HfSiO4 in I4_1/amd, #141, V_Si, μ_tot(q = 0) = 2 μB, μ_tot(q = -1) = 1 μB
functional: HSE
remark: the same atoms are lower as another defect; from an extrapolated curve; such barriers missed their lab check, and real ones can be far lower
classical activation energy for hole capture at charge -1, from the CC diagram: 0.27 eV

quartz (SiO2) in P3_221, #154, Ag_i, μ_tot(q = +1) = 0 μB, μ_tot(q = 0) = 1 μB
functional: DD-r²SCAN
remark: one charge is never the lowest (negative U); one vibration describes it poorly; from an extrapolated curve; such barriers missed their lab check, and real ones can be far lower
classical barrier for electron capture at charge state +1 (configuration-coordinate diagram): 0.65 eV

gas-phase reaction Ru(CO)4(SMe2) → Ru(CO)4 + Me2S
functional: CCSD(T)//PBE0-D3(BJ)
bond dissociation energy at 298 K (as an enthalpy): 107.9 kJ mol⁻¹

gaseous SnCl2(C2H4)⁻, doublet, in loosely held pieces, anion of: dichloro(ethylene)tin
functional: ωB97X-D3(BJ)
minimum Sn-Cl distance: 2.483 Å
minimum Sn-C distance: 4.547 Å

adsorbate-free Ag(111) surface, ordered monolayer of the thiol C8H18S (R-SH → RS* + ½ H2, R = octyl), 2-molecule cell, 3.97 molecules/nm²
functional: rev-vdW-DF2
remark: not checked against measurements
bare-substrate work function: 4.80 eV

3C-SiC in F-43m, #216, Zn_C, 1E20 defects/cm3 of charge +4, Zn shifted off its lattice site (interstitial-like, adjacent vacancy), no phonon scattering by carriers, single-mode RTA, 300 K
functional: r²SCAN + T-matrix and Boltzmann transport
remark: this method missed its lab check on dopants that give free carriers; the defect's scattering is probably a little low; may not be converged in the phonon mesh
phonon frequency at 50% thermal conductivity accumulation: 1.9 THz
phonon mean-free-path threshold below which 50% of heat conduction occurs: 3700 nm

gas-phase dissociative electron attachment e⁻ + BMe2(OCH2CF3) → BMe2⁻ + OCH2CF3
functional: B2GP-PLYP-D3(BJ)//ωB97X-D3(BJ)
remark: not checked against measurements
thermochemical threshold at 0 K: 5.93 eV

tantalum iron phosphide TaFeP in Pnma, #62, crystal structure from r2SCAN, cell edges b, a, c in order of increasing length
functional: PBEsol + Boltzmann transport with a constant mean free path
remark: the same calculation in r2SCAN missed its lab check
apparent carrier density 1/(e·abs(⟨RH⟩)) at 295 K: 1.70 ×10²² cm⁻³
Hall mobility per nm of mean free path at 295 K: 0.955 cm² V⁻¹ s⁻¹

Mn-doped monoclinic HfO2 (P21/c) with Mn on 6.25% of cation sites and charge-compensating vacancies on 3.12% of O sites, unstressed, disorder represented by a single Hf30Mn2O62 quasirandom cell
functional: HSE
remark: not checked against measurements
theoretical bandgap (counting any defect levels): 3.5 eV

gaseous AcOEt, name: ethyl acetate
functional: binary-encounter-Bethe (BEB) theory on Hartree-Fock orbitals with an ωB97M-V threshold
remark: not checked against measurements
total electron impact ionisation cross-section at 100 eV: 12.0 Å²
total electron impact ionisation cross-section at 200 eV: 9.99 Å²
total electron impact ionisation cross-section at 500 eV: 6.07 Å²
total electron impact ionisation cross-section at 1000 eV: 3.73 Å²

amorphous In-Ga-Zn-O (In:Ga:Zn = 10:1:1), In atom (bonded to 4 O; to 6 O without the defect; 2.49 Å from the defect) at interstitial H (charge -1; as a hydroxyl; nearest metals In at 2.4 Å, In at 2.5 Å, In at 2.6 Å, In at 2.7 Å and In at 2.9 Å)
functional: LAK on r²SCAN geometries
remark: such values missed their lab check, which had only other elements; a learned potential made the glass; the structure isn't a minimum in HSE06; it may ionize in a larger cell; metals trap two of the electrons, and in HSE06 such forms are almost never as stable as charge +1; includes a lasting rearrangement of the glass
C_Q(¹¹⁵In): 110 MHz

reaction of [Cd(H2O)7]²⁺ with NH2OH in water to give [Cd(NH2OH)(H2O)5]²⁺ and 2 H2O, ligand, in any protonation state: hydroxylamine
functional: ωB97M-V/SMD//B3LYP-D4 with 12 explicit outer waters plus a DLPNO-CCSD(T) correction found without them
remark: the same calculation in ωB97M-V/SMD missed its lab check; the method's mean absolute error on like measurements is 2.3 log units
lg K for complex formation at 25 °C: 3.1

amorphous In-Ga-Zn oxide (In:Ga:Zn = 4:1:1), In atom (bonded to 6 O at 2.13 to 2.30 Å), defect-free, quenched sample 2
functional: r²SCAN
remark: such values missed their lab check, which had only other elements; a learned potential made the glass
C_Q(¹¹⁵In): 160 MHz
EFG asymmetry parameter η: 0.60

gas-phase dissociation Ta(NEtMe)⁻ → Ta⁻ + NEtMe
functional: ωB97M-V//ωB97X-D3(BJ)
remark: not checked against measurements; an atom's spin-orbit lowering may be too small
reaction energy for dissociation at 0 K: 3.76 eV

W in Im-3m, #229, Ru_W at the 1/2⟨111⟩ edge dislocation, 1/2⟨111⟩(110) slip system, dislocation line along ⟨112⟩, one defect every 7.7 Å along the dislocation
functional: RPBE on PBEsol geometries
remark: the same calculation in r2SCAN missed its lab check
Eb to the dislocation, positive if attractive: 1.21 eV

InCl3 adsorbed on hydroxylated α-Al2O3(0001), with 15.3 bridging OH per nm², coverage 0.73 per nm², intact
functional: r²SCAN+rVV10
net Bader charge of the adsorbate: -0.11 e
VL shift upon adsorption: 1.89 eV

W substituting for Ru at the Σ3 (111)[1-10] symmetric tilt grain boundary in CsCl-type RuAl, one solute atom per 0.62 nm²
functional: RPBE
remark: not checked against measurements; the fracture surfaces are metastable
ΔW_sep per solute atom (Rice-Wang), as-cleaved solute site, negative for embrittlement: -0.02 eV

single gas-phase pair of neutral Li and S atoms, zero of energy at infinitely separated atoms, lowest electronic state obtained
functional: scalar-relativistic PBE0
remark: not checked against measurements
V(r = 0.6 Å): 92.21 eV
V(r = 0.7 Å): 55.96 eV
V(r = 0.8 Å): 36.19 eV
V(r = 0.9 Å): 24.64 eV
V(r = 1 Å): 17.01 eV
V(r = 1.1 Å): 11.32 eV

gaseous Al(NMe2)3
functional: PBE0-D3(BJ)
r(Al-N) between the central atom and the ligand: 1.777 Å
IAO atomic charge at the Al center: 1.19 e
q(Al) of the central atom from Bader analysis: 2.43 e

splitting of AsO(OH)⁺ in vacuum into neutral AsO and the OH cation
functional: ωB97M-V//ωB97X-D3(BJ)
remark: not checked against measurements
reaction energy for dissociation at 0 K: 6.44 eV

Ru(CH2CHCHCH2)(CO)2(ads) → Ru(CH2CHCHCH2)(CO)(ads) + CO(ads) on Ru(0001)
functional: harmonic transition-state theory on r²SCAN+rVV10//rev-vdW-DF2
remark: the same calculation in rev-vdW-DF2 missed its lab check on barriers
log10(kf/s⁻¹) at 200 °C: 8.2
log10(kf/s⁻¹) at 300 °C: 9.0
log10(kf/s⁻¹) at 400 °C: 9.6
log₁₀(k_−1/s⁻¹), reverse step, per site with θ = 1 for each reacting adsorbate, T = 300 °C: 4.7

loss of one H atom from adsorbed N2H4 to the Rh(111) surface, leaving NH2NH* and H*, at a NH precoverage of 4.0 per nm², A = 1.01 nm²
functional: optB88-vdW//rev-vdW-DF2
remark: the same calculation in rev-vdW-DF2 missed its lab check on clean surfaces' barriers
intrinsic activation energy of the surface step, from the adsorbed reactant: 0.89 eV
reverse barrier height, Eb,rev, from products at infinite separation on the surface: 0.97 eV
transition-state destabilisation relative to the clean surface, both energies referenced to the gas (positive = less stable): 0.33 eV

ordered Ga0.125Al0.875N in Cm, #8, Mg_Ga, chemically ordered alloy, elemental reservoirs (Δμi = 0 for all species)
functional: r²SCAN with HSE06 band edges
remark: not checked against measurements
formation energy with the Fermi level at midgap: -0.01 eV
lowest-formation-energy charge state at midgap: -1 e

adsorbed antimony atom on a freestanding β-Sb monolayer
functional: dielectric-dependent range-separated hybrid r²SCAN
q at EF = E_VBM + Eg/2: 0.00 e
most positive stable charge state: 1 e
most negative stable charge state: -1 e